Nb4AsP3 (C2, #5) by PBEsol -> density of states within about 0.4 eV of the Fermi level 0.271 states/eV per atom
rubidium potassium copper oxide RbKCu2O4 (Amm2, #38) by PBEsol (remark: doubtful) -> static dielectric constant 6.7
platinum palladium silicide PtPdSi2 (Pmn2_1, #31), (100)-oriented surface, 5.3 Å film by PBEsol -> density of states within about 0.2 eV of the Fermi level 0.413 states/eV per atom
triclinic Si7Ge5N16 (P1, No. 1), cerium substitutional on germanium (site 1 of 5), 1/5 substitution by PBEsol -> lattice constant a 5.806 Å, lattice constant b 7.971 Å, lattice constant c 8.194 Å, mean distance from the doped site to its 4 nearest neighbours 2.170 Å, change in volume per atom 3.724 %
hafnium vanadium oxide HfVO4, film, in (110) orientation,, about 7 Å thick ({100} on the underlying tetragonal axes), with S for the outermost O by PBE -> largest spin moment on one atom 1.461 μB
3R-tungsten disulfide, two-dimensional (2D) nanosheet, 1 layer by PBE+D3(BJ) -> electron effective mass 0.31 electron masses
θ-Al2Cu (I4/mcm), neutral Al-on-Cu antisite, 24-atom cell, Al-rich by LDA (remark: doubtful: it includes the strain energy of another functional's geometry) -> formation energy 0.16 eV
lithium thiogallate (LiGaS2) (R3m, #160) by PBE -> bulk modulus 38 GPa
rocksalt sodium bromide (001) (Fm-3m, #225), 11.9 Å film by PBE (remark: doubtful: it includes the strain energy of another functional's geometry) -> surface energy 0.10 J/m²; vs experimental value: surface energy 0.178 J/m² ((001) face, extrapolated to 0 K, cleavage or contact angle)
tetradymite-type Sb2SeTe2, two-dimensional (2D) nanosheet, 2 layers by PBE+D3(BJ) -> ionization energy 4.71 eV
Mg2PCl (P-6m2, #187) by MACE-MPA-0 (machine-learned potential) -> elastic constant C44 27.13 GPa, Poisson's ratio (Hill average) 0.366, longitudinal speed of sound in a polycrystal 5.912 km/s, transverse speed of sound in a polycrystal 2.715 km/s, elastic Debye temperature 321.1 K
yttrium pyrogermanate (Y2Ge2O7) (C2/m, #12), point defect Ca_{Y}, 1 in 6 by PBEsol -> net spin moment of the cell 0.999 μB, largest spin moment on one atom 0.195 μB
GaAl2As3 (Cm), neutral As vacancy (site 1 of 6), 36-atom cell by PBEsol (remark: doubtful) -> net spin moment of the cell 0.444 μB, largest spin moment on one atom 0.037 μB
2H-tungsten ditelluride (P6_3/mmc, #194), point defect S_{Te}, 1 in 16 by rev-vdW-DF2 -> substitution energy -1.16 eV
SrGaAl2Si (P-3m1), (11-20) surface, 8.4 Å film by r2SCAN -> density of states within about 0.2 eV of the Fermi level 0.349 states/eV per atom
YRe2SiC (Cmcm, #63) by PBEsol -> formation energy -0.48 eV per atom